Formula; Space group; System; Functional; Remark; Electronic density of states near the Fermi level (within about 0.4 eV) [states/eV per atom]
Ca2ScPd4Ge3; P-4m2; neutral N interstitial, calculated in a cell of 30 atoms; HSE06 hybrid DFT; -; 0.408
Pd3S4; Fd-3m; -; OFR2; -; 0.445
Sc5In2Al; Fmmm; -; DFT (PBEsol); doubtful: it relaxed to a cell whose proportions differ from the given one's by over 8%; 1.186
Ba2Au2Al6Si3; I4mm; -; DFT (PBEsol); -; 0.317